Computed values

Crystal & Space group & System & Method & Remark & Result \\
\hline
La3AlO6 & Cmc21 & Fe on Al's site & HSE06 & - & (2+/+) CTL above the VBM 0.56 eV; (2+/+) CTL below the CBM 5.24 eV; (+/0) CTL above the VBM 0.87 eV; (+/0) CTL below the CBM 4.93 eV; (0/-) CTL above the VBM 3.75 eV; (0/-) CTL below the CBM 2.05 eV \\
HT-clinoenstatite magnesium metasilicate & - & O-site N, 8f site at (0.15, 0.47, 0.88) & r2SCAN with HSE06 band edges & - & ZPL energy for electron capture by the 0 charge state 3.80 eV; d_FC (electron capture, initial charge state 0) 1.37 eV; mean energy of the phonons coupled to electron capture by a center of charge 0 88 meV; lower limit on the Huang–Rhys factor for electron capture by a center of charge 0 15.6; classical CC-diagram barrier to nonradiative electron trapping by a defect of charge 0 1.08 eV; PL band maximum ħω_max for radiative capture of a CBM electron in charge state 0 2.43 eV \\
strontium metavanadate(001) surface & Pnma & top layer O, then O and VO, from the bulk band edges & HSE06 & - & ionization potential 8.26 eV \\
Sc₃Ru₂Sn intermetallic & P4/mmm & (101) face, top layer Ru, then Sc & r²SCAN & - & isotropic surface stress f (tensile positive) 1.5 N/m \\
orthorhombic lanthanum indium oxide & Pnma & In-site vacancy, at the defect's most favorable μ limit & r2SCAN with HSE06 band edges & - & formation energy in the -3 charge state with the Fermi level at the valence band maximum 8.69 eV \\
InAsF₆ & R-3 & F-site vacancy, at the defect's most favorable μ limit & r2SCAN with HSE06 band edges & further charges may be stable & formation energy in the +1 charge state with the Fermi level at the valence band maximum -0.48 eV; formation energy in the 0 charge state with the Fermi level at the valence band maximum 0.48 eV; formation energy in the -1 charge state with the Fermi level at the valence band maximum 2.30 eV \\
niobium nickel phosphide (Nb₄NiP) & P4/mcc & (100) face, top layer a half layer of P, then Nb & r²SCAN & - & WF 4.24 eV \\
ZnTe & F-43m & interstitial W & r2SCAN+rVV10 with HSE06 band edges & - & (3+/2+) CTL above the VBM 0.22 eV; (3+/2+) CTL below the CBM 2.10 eV; (2+/+) CTL above the VBM 0.77 eV; (2+/+) CTL below the CBM 1.55 eV; (+/0) CTL above the VBM 1.35 eV; (+/0) CTL below the CBM 0.97 eV \\
barium disulfide & C2/c & S-site O, at the defect's most favorable μ limit & r2SCAN+rVV10 with HSE06 band edges & further charges may be stable & midgap formation energy 1.93 eV \\
PrOs4B4 & P42/n & (001) surface, ending in Os2B2 over Pr & r²SCAN & - & E_surf 3.00 J/m^2 \\
indium sesquioxide & Pbcn & self-localized electron & r²SCAN & no self-trapped carrier was found & polaron binding energy 0.00 eV \\
alpha-aluminium oxide & - & O-site vacancy & r2SCAN with HSE06 band edges & - & ZPL position for hole capture by a center of charge 0 4.18 eV; lattice relaxation energy for hole capture by the 0 charge state 1.72 eV; mean phonon energy of the q → q + 1 hole-capture transition with q = 0 71 meV; lower limit of the Huang-Rhys parameter for hole capture at q = 0 24.2; classical activation energy for non-radiative capture of a hole by the defect with charge 0 0.88 eV; luminescence peak if a centre of charge 0 captures a hole radiatively 2.46 eV \\